{"compound": "Hg4MoO5", "space_group": "P2/c", "method": "r2SCAN+rVV10", "K_0 [GPa]": 39}
{"compound": "Pd5Cu2Ga", "space_group": "Pbam", "method": "DFT-r2SCAN", "ρ [g/cm^3]": 10.84, "energy relative to competing phases [meV atom⁻¹]": 5, "cohesive energy [eV atom⁻¹]": 4.21, "N(E_F) [per eV per atom]": 0.25}
{"compound": "BaB2C16", "space_group": "Cmmm", "method": "DFT-r2SCAN", "ρ [g/cm^3]": 2.22, "energy relative to competing phases [meV atom⁻¹]": 12, "cohesive energy [eV atom⁻¹]": 7.28, "N(E_F) [per eV per atom]": 0.00}
{"compound": "OF", "space_group": "C2", "method": "the Bethe-Salpeter equation for an X-ray absorption spectrum (on r2SCAN's bands)", "Bethe–Salpeter O 1s photoabsorption cross section at the lowest-energy peak [Mb]": 7.41}